Simulation summary

| crystal | symmetry | case | functional | remark | result |
|---|---|---|---|---|---|
| BaPtAuSn2 | P4/nmm | (112) surface, slab: large | r2SCAN meta-GGA | - | hydrogen adsorption energy calculated with the r²SCAN functional -0.18 eV; sulfur adsorption energy calculated with the r²SCAN functional -1.38 eV; r2SCAN adsorption energy of H relative to that of S 1.20 eV |
| tungsten silicide W2Si | Fddd, no. 70 | - | r2SCAN meta-GGA | - | hydrogen adsorption energy calculated with the r²SCAN functional -0.85 eV; r2SCAN adsorption energy of H relative to that of Cl 1.12 eV |
| tungsten germanide WGe2 | Pnma, no. 62 | (102) face | r2SCAN meta-GGA | - | hydrogen adsorption energy calculated with the r²SCAN functional -0.43 eV; E_ads of OH (r2SCAN) -0.819 eV; difference in adsorption energy (H minus OH) at the r2SCAN level 0.39 eV |
| LiBa3Ru2O9 | Cmcm | (001) surface | r2SCAN meta-GGA | - | hydrogen adsorption energy calculated with the r²SCAN functional -1.605 eV; E_ads of CO (r2SCAN) -0.22 eV; difference in adsorption energy (H minus CO) at the r2SCAN level -1.38 eV |
| intermetallic RuPt3 | P4/nmm, no. 129 | - | r2SCAN meta-GGA | - | hydrogen adsorption energy calculated with the r²SCAN functional -0.70 eV; r2SCAN adsorption energy of H relative to that of S 1.97 eV |
| zirconium iridium silicide ZrIrSi | Pnma, no. 62 | (010) face, slab: large | r2SCAN meta-GGA | - | hydrogen adsorption energy calculated with the r²SCAN functional -1.022 eV |
| Nb2CAs MAX phase(0001) surface | - | slab: large | r2SCAN meta-GGA | - | hydrogen adsorption energy calculated with the r²SCAN functional -0.97 eV |
| CuGeAsTe | R3m | (0001) surface | r2SCAN meta-GGA | - | hydrogen adsorption energy calculated with the r²SCAN functional 0.22 eV |
| intermetallic MgTi(001) surface | Cmme, no. 67 | - | r2SCAN meta-GGA | - | hydrogen adsorption energy calculated with the r²SCAN functional -0.18 eV |
| titanium zinc nitride Ti3ZnN | Cmcm, no. 63 | - | r2SCAN meta-GGA | −1.17 eV on another face | hydrogen adsorption energy calculated with the r²SCAN functional -0.804 eV |
| Zr4RuPd | P4/mmm | (103) surface, slab: large | r2SCAN meta-GGA | - | hydrogen adsorption energy calculated with the r²SCAN functional -1.196 eV |
| Nb3GeC(130) surface | Cmcm, no. 63 | - | r2SCAN meta-GGA | - | hydrogen adsorption energy calculated with the r²SCAN functional -1.092 eV |
| intermetallic Tm3Pt5 | Cmcm, no. 63 | - | r2SCAN meta-GGA | - | hydrogen adsorption energy calculated with the r²SCAN functional -0.70 eV; E_ads of CO (r2SCAN) -1.629 eV; difference in adsorption energy (H minus CO) at the r2SCAN level 0.93 eV |
| cerium copper germanide CeCu2Ge2 | I4/mmm, no. 139 | (103) face | r2SCAN meta-GGA | - | hydrogen adsorption energy calculated with the r²SCAN functional -0.051 eV |
| zirconium copper oxide Zr4CuO2 | Cmcm, no. 63 | (130) face | r2SCAN meta-GGA | - | hydrogen adsorption energy calculated with the r²SCAN functional -1.36 eV |
| tantalum gallium silicide Ta4GaSi | P4/mcc, no. 124 | (112) face | r2SCAN meta-GGA | - | hydrogen adsorption energy calculated with the r²SCAN functional -1.16 eV; nitrogen adsorption energy calculated with the r²SCAN functional -2.01 eV; r2SCAN adsorption energy of H relative to that of N 0.84 eV |
| ZrCu2Si2 | I4/mmm | - | r2SCAN meta-GGA | −0.22 eV on another face | hydrogen adsorption energy calculated with the r²SCAN functional -0.60 eV |
| copper gallium telluride Cu2GaTe3 | Imm2, no. 44 | (010) face | r2SCAN meta-GGA | - | hydrogen adsorption energy calculated with the r²SCAN functional 0.24 eV; E_ads of CH3 (r2SCAN) 0.71 eV; difference in adsorption energy (H minus CH3) at the r2SCAN level -0.46 eV |
| vanadium nickel germanide VNi4Ge | C2/m, no. 12 | (100) face | r2SCAN meta-GGA | - | hydrogen adsorption energy calculated with the r²SCAN functional -0.93 eV; sulfur adsorption energy calculated with the r²SCAN functional -2.85 eV; r2SCAN adsorption energy of H relative to that of S 1.92 eV |
| scandium hafnium nitride ScHf4N | C2/c, no. 15 | (100) face | r2SCAN meta-GGA | - | hydrogen adsorption energy calculated with the r²SCAN functional -1.33 eV |
| Pd3TlH | Pm-3m | (111) surface | r2SCAN meta-GGA | - | hydrogen adsorption energy calculated with the r²SCAN functional -0.54 eV; sulfur adsorption energy calculated with the r²SCAN functional -0.621 eV; r2SCAN adsorption energy of H relative to that of S 0.08 eV |
| zirconium nitride Zr5N6 | C2/m, no. 12 | - | r2SCAN meta-GGA | - | hydrogen adsorption energy calculated with the r²SCAN functional -0.186 eV |
| Fe3Ge | Pm-3m | (111) surface | r2SCAN meta-GGA | - | hydrogen adsorption energy calculated with the r²SCAN functional -0.93 eV; sulfur adsorption energy calculated with the r²SCAN functional -1.92 eV; r2SCAN adsorption energy of H relative to that of S 0.99 eV |
| intermetallic Fe7Al(100) surface | I4/mmm, no. 139 | slab: large | r2SCAN meta-GGA | - | hydrogen adsorption energy calculated with the r²SCAN functional -0.90 eV; E_ads of CH3 (r2SCAN) 0.03 eV; difference in adsorption energy (H minus CH3) at the r2SCAN level -0.93 eV |
| palladium zirconium germanide Pd2ZrGe | P63/mmc, no. 194 | slab: large | r2SCAN meta-GGA | - | hydrogen adsorption energy calculated with the r²SCAN functional -0.72 eV |
| Mg3Zn3Ga8 | Immm | (123) surface, slab: large | r2SCAN meta-GGA | - | hydrogen adsorption energy calculated with the r²SCAN functional -0.105 eV |
| niobium silicide NbSi | Cmcm, no. 63 | (101) face, slab: large | r2SCAN meta-GGA | - | hydrogen adsorption energy calculated with the r²SCAN functional -0.098 eV |
| intermetallic LaCo3Ga2(20-21) surface | P6/mmm, no. 191 | - | r2SCAN meta-GGA | - | hydrogen adsorption energy calculated with the r²SCAN functional -0.87 eV; nitrogen adsorption energy calculated with the r²SCAN functional -1.24 eV; r2SCAN adsorption energy of H relative to that of N 0.37 eV |
| WIr2 | Cmcm | (001) surface, slab: large | r2SCAN meta-GGA | - | hydrogen adsorption energy calculated with the r²SCAN functional -0.72 eV; E_ads of OH (r2SCAN) -0.893 eV; difference in adsorption energy (H minus OH) at the r2SCAN level 0.18 eV |
| Ti3Se4 | P63/m | (11-20) surface | r2SCAN meta-GGA | - | hydrogen adsorption energy calculated with the r²SCAN functional -0.55 eV |
| yttrium nickel germanide YNiGe2 | Cmcm, no. 63 | (131) face | r2SCAN meta-GGA | - | hydrogen adsorption energy calculated with the r²SCAN functional -0.22 eV; sulfur adsorption energy calculated with the r²SCAN functional -1.78 eV; r2SCAN adsorption energy of H relative to that of S 1.55 eV |
| intermetallic NbRu2Pt(111) surface | P4/mmm, no. 123 | - | r2SCAN meta-GGA | - | hydrogen adsorption energy calculated with the r²SCAN functional -0.99 eV; sulfur adsorption energy calculated with the r²SCAN functional -2.84 eV; r2SCAN adsorption energy of H relative to that of S 1.85 eV |